Calculated properties

GGA-PBE predicts that rhombohedral MoAl$_5$ (R$\bar{3}$c, no. 167) has a density of 4.12 g/cm³, an energy above competing phases of 7 meV/atom, a cohesive energy of 4.14 eV/atom and a states at Fermi level of 0.24 per eV per atom. When MoAl5 (phase not stated) is measured, the density is 3.981 g/cm³ (X-ray).
r2SCAN+rVV10 predicts that tetragonal Sc$_2$GeF$_8$ (P4/nmm, no. 129) has a density of 2.93 g/cm³, an energy above competing phases of 62 meV/atom and a cohesive energy of 5.44 eV/atom.
r2SCAN+U predicts that orthorhombic MnCrO$_4$ (manganese(II) chromate) (Imma, no. 74) has a density of 4.22 g/cm³ and a states at Fermi level of 0.163 per eV per atom.
r²SCAN predicts that orthorhombic Li$_4$Ti$_3$O$_8$ (F222, no. 22) has a density of 3.54 g/cm³, an energy above competing phases of 45 meV/atom and a cohesive energy of 5.79 eV/atom.
r2SCAN+U+rVV10 predicts that ZrTi2Cl6 (C2/m) has a density of 3.22 g/cm³ and an energy above competing phases of 136 meV/atom.
r²SCAN predicts that rhombohedral CaFe$_2$PtO$_6$ (R3, no. 146) has a density of 6.62 g/cm³, an energy above competing phases of 76 meV/atom and a cohesive energy of 5.08 eV/atom.
GGA-PBE gives triclinic BaGa$_2$SiSe$_6$ (P1, no. 1) a density of 4.66 g/cm³, an energy above competing phases of 14 meV/atom and a cohesive energy of 3.64 eV/atom. Experiment gives BaGa2SiSe6 (trigonal, R3) a density of 4.984 g/cm³ (calculated from X-ray cell).
r2SCAN+rVV10 gives trigonal CsCu$_3$Te$_2$ (P$\bar{3}$m1, no. 164) a density of 4.85 g/cm³, an energy above competing phases of 154 meV/atom and a cohesive energy of 3.31 eV/atom.
r²SCAN predicts that cubic Y$_7$Ni$_8$Zn$_{14}$ (Fm$\bar{3}$m, no. 225) has a density of 6.92 g/cm³, a cohesive energy of 3.36 eV/atom and a states at Fermi level of 0.424 per eV per atom.
GGA-PBE predicts that Cs5MnSe4 (I-4) has a density of 3.92 g/cm³, an energy above competing phases of 81 meV/atom, a cohesive energy of 2.73 eV/atom and a states at Fermi level of 0.92 per eV per atom.
r²SCAN predicts that LaIr3PtBe4 (Imm2) (no spin) has a density of 12.47 g/cm³, a cohesive energy of 5.77 eV/atom and a states at Fermi level of 0.399 per eV per atom.
r2SCAN+rVV10 predicts that orthorhombic KSiB$_3$ (Pnnm, no. 58) has a density of 2.57 g/cm³ and a cohesive energy of 4.93 eV/atom.
r2SCAN+D4 gives tetragonal ZnCN$_2$ (zinc carbodiimide) (I$\bar{4}$2d, no. 122) a density of 3.40 g/cm³ and an energy above competing phases of -126 meV/atom.
r2SCAN+rVV10 predicts that KC2N3 (R3) has a density of 2.28 g/cm³, an energy above competing phases of 40 meV/atom and a cohesive energy of 5.37 eV/atom.
r²SCAN predicts that LaNbN3 (R-3c) has a density of 6.74 g/cm³, an energy above competing phases of 169 meV/atom, a cohesive energy of 6.11 eV/atom and a states at Fermi level of 0.36 per eV per atom.
GGA-PBE gives monoclinic BaF$_2$ (barium difluoride) (P2$_1$, no. 4) a density of 4.83 g/cm³, an energy above competing phases of 75 meV/atom and a cohesive energy of 5.22 eV/atom. In the lab, BaF2 (Fm-3m) shows a cohesive energy of 366.7 kcal/mol. In the lab, BaF2 (cubic, Fm-3m) shows a density of 4.893 g/cm³ (298 K).